Computed values

C on O's site next to Ca on Hf's site in monoclinic HfO2 (P21/c) (charge -1, spin 1/2, on the O site with 3 Hf at a mean 2.08 Å, about C1 symmetry, nucleus: Hf with 6 O at 2.03 to 2.28 Å and 1 C at 2.22 Å, 2.22 Å from the atom with the most spin) was studied in PBEsol on HSE06 geometries, where its net spin on the atom (in its Voronoi cell) equals 0.021 electrons.
Within r2SCAN ΔSCF on r2SCAN+rVV10 geometries, a Cl atom (in CH3AlClO3; bonded to Al; accepting an H bond from O) of the adsorbed product of the step O-AlMeCl* + O3 → O-AlCl(CH2-OOOH)* (earlier: AlMe2Cl monomer binds at O-H and loses Me as CH4) on hydroxylated α-cristobalite SiO2(101) (single silanols, 4.9 OH/nm²) (θ = 0.61 nm⁻²) (remark: not checked against measurements; the product may have lower forms) is found to have a core-level Cl 2p3/2 binding-energy shift (relative to Cl bonded to Al in gaseous AlMe2Cl) of -0.44 eV, an initial-state part of the Cl 2p3/2 shift (relative to Cl bonded to Al in gaseous AlMe2Cl) of 0.22 eV and a final-state (screening) part of the Cl 2p3/2 shift (relative to Cl bonded to Al in gaseous AlMe2Cl) of -0.66 eV.
Within r2SCAN+rVV10, an N atom (bonded to 2 C and Al, and to Mo of the surface; one of 3 alike) of intact adsorbed Al(NMe2)3 on Mo(110) (clean surface) (θ = 0.89 nm⁻²) is found to have a bond length N-C of 1.47 Å, a bond length N-Al of 1.90 Å, a bond length N-Mo (to the surface) of 2.39 Å and a height above the adsorbate-free surface's top heavy atom of 2.5 Å.
the reaction RhCl3* + Si* → RhCl2* + SiCl* on Si-terminated MnP-type RhSi(011) (axes b < a < c) precovered with 12.6 Si per nm² (1.58 nm² cell) was studied in rev-vdW-DF2 (remark: this method missed its lab check on clean surfaces' barriers; the barrier may be too high, as the path starts above the reactants' lowest state; the surface itself rearranges; the layer rearranges into a higher form than its reference, and a lower one may exist; the search may have missed a lower arrangement of the layer; the clean surface's value is doubtful; further bonds break past the saddle), where its energy of the transition state less that on the clean surface, both relative to the gas equals 1.15 eV.